DFT results

formula, symmetry, case, theory, remark, result
tetragonal Sc₂FeIr, P4/mmm, -, PBEsol, without LO-TO splitting, highest-frequency Γ mode without LO–TO splitting 293 cm^-1
NaCaTlGe, F-43m, -, HSE06, doubtful: the gap is so narrow that the bands may be crossed or inverted, calculated lowest direct band-gap energy E_dir 0.165 eV
tetragonal Co₂AgAl, P4/mmm, on the lattice of Co2CuAl, rev-vdW-DF2, -, total magnetic moment per atom 0.44 μB per atom
In2Sn7, P-31m, -, PBEsol, -, cell volume per atom 26.4 Å^3/atom
orthorhombic ZrTaMo₆, Amm2, -, r2SCAN+SOC, -, cell volume per atom 16.5 Å^3/atom
hexagonal MgZrPd, P6̄2m, -, HSE06, -, cell volume per atom 18.9 Å^3/atom
rhombohedral Co₄Ga₃Ge, R3̄m, on the lattice of Co4Ga3Sn, MVS, -, total magnetic moment per atom 0.30 μB per atom
monoclinic Hf₂PtGe, P2₁/m, -, AM05, -, D(E) averaged from about 0.2 eV below to about 0.2 eV above EF 0.631 states/eV per atom